Simulation summary

pristine Ta(110), C atom (in C2H5Al; bonded to 3 H and Al) of reacted AlMe3 (split into C2H5Al (on Ta), H (on Ta) and CH3 (on Ta)), adsorbate coverage of 0.81 per nm² | r2SCAN ΔSCF on r2SCAN+rVV10 geometries (remark: not checked against measurements; other products may be lower) | initial-state part of the C 1s shift (relative to C bonded to 3 H and Al in gaseous AlMe3, after adding the adsorbate-free surface's work function): 0.97 eV
distorted cubic TaN(100) without adsorbates, C atom (bonded to 3 H and N; one of 4 alike) of intact adsorbed Zr(NEtMe)4, adsorbate coverage of 0.65 per nm² | r2SCAN ΔSCF on r2SCAN+rVV10 geometries (remark: not checked against measurements; the thin slab distorts; the surface is metastable, as it has a lower form; the slab is probably too thin, so it may be 0.4 eV off) | initial-state part of the C 1s shift (relative to C bonded to 3 H and N in gaseous Zr(NEtMe)4, a mean over 4 such atoms, after adding the adsorbate-free surface's work function): 0.89 eV
hexagonal boron nitride, C_B–V_B, at the measured lattice, charge -2, atom: C with 3 N at 1.28 to 1.43 Å, part of the defect | r2SCAN ΔSCF (remark: such values missed their lab check) | initial-state part of the C 1s shift (relative to C on N's site at charge -1): 6.22 eV
bare (100) face of TiN, C atom (in C9H21O3Ti; bonded to H, O and 2 C; one of 3 alike) of the adsorbed product of the step Ti(OiPr)4 → Ti(OiPr)3* + OiPr*, adsorbate coverage of 0.86 per nm² | r2SCAN ΔSCF on r2SCAN+rVV10 geometries (remark: not checked against measurements; not fully relaxed in its magnetic state; the product may have lower forms) | initial-state part of the C 1s shift (relative to C bonded to H, O and 2 C in gaseous Ti(OiPr)4, after adding the adsorbate-free surface's work function): 0.61 eV
bare (100) face of MgO, C atom (in C4F5; bonded to 2 F and C) of reacted hexafluorobutadiene (split into C4F5 (on Mg and O) and F (on Mg)), adsorbate coverage of 0.71 per nm² | r2SCAN ΔSCF on r2SCAN+rVV10 geometries (remark: not checked against measurements; other products may be lower) | initial-state part of the C 1s shift (relative to C bonded to 2 F and C in gaseous C4F6): -0.79 eV
α-cristobalite SiO2(101) with 4.9 single silanols per nm², C atom (in C2H5OSb; bonded to 3 H and C) of the adsorbed product of the step O-Sb(OEt)2* + H → O-Sb(OEt)* + EtOH (earlier: Sb(OEt)3 binds at O-H and loses OEt as EtOH), coverage 0.61 per nm² | r2SCAN ΔSCF on r2SCAN+rVV10 geometries (remark: not checked against measurements; the product may have lower forms) | initial-state part of the C 1s shift (relative to C bonded to 3 H and C in gaseous Sb(OEt)3): 0.26 eV
fluorinated monoclinic HfO2(001), with 7.6 bridging F per nm², C atom (in C5HF6O2; bonded to 3 F and C; C-F 1.32 to 1.39 Å, C-C 1.55 Å) of reacted hexafluoroacetylacetone (enol) (split into C5HF6O2 (on Hf) and H (on O)), coverage 0.95 per nm² | r2SCAN ΔSCF on r2SCAN+rVV10 geometries (remark: not checked against measurements; one of several forms of this termination; the surface is metastable, as it has a lower form; other products may be lower) | initial-state part of the C 1s shift (relative to C bonded to 3 F and C in gaseous Hhfac, 1.34, 1.34, 1.34 and 1.52 Å from its heavy neighbours): 0.60 eV
hydroxylated m-ZrO2(-111) slab with 4.5 bridge-bonded OH per nm² of surface, C atom (in C11H19O2; bonded to O and 2 C; one of 2 alike) of reacted 2,2,6,6-tetramethyl-3,5-heptanedione (enol) (split into C11H19O2 (on Zr) and H (on O)), adsorbate coverage of 0.56 per nm² | r2SCAN ΔSCF on r2SCAN+rVV10 geometries (remark: not checked against measurements; other products may be lower) | initial-state part of the C 1s shift (relative to C bonded to O and 2 C in gaseous Hthd, a mean over 2 such atoms): 0.50 eV
amorphous InGaZnO4 with a surface OH density of 6.9 nm⁻², C atom (in a molecule with no bond to the surface; bonded to 3 H and Si; one of 3 alike) of intact adsorbed SiMe3(NMe2), adsorbate coverage of 0.86 per nm² | r2SCAN ΔSCF on r2SCAN+rVV10 geometries (remark: not checked against measurements; one small patch, and a learned potential made the glass; the surface is metastable, as it has a lower form) | initial-state part of the C 1s shift (relative to C bonded to 3 H and Si in gaseous SiMe3(NMe2)): 0.16 eV